Simulation summary

[rigid-ion Morse (force field)] h-MgO (0001) surface in P63/mmc, 10.6 Å thick layer: γ_surf = 0.88 J m⁻² [experimental value: MgO (phase not stated): surface energy 1.2 J/m² (single crystal, 77 K, approximate mean effective surface energy to initiate cleavage, pre-cracked and tested at -196 C, double-cantilever beam cleavage)]
[PBEsol+D3] ordered In0.75Al0.25P (11-20) surface in P3m1, 10.2 Å thick layer (remark: doubtful: it includes the strain energy of another functional's geometry): γ_surf = 0.82 J m⁻²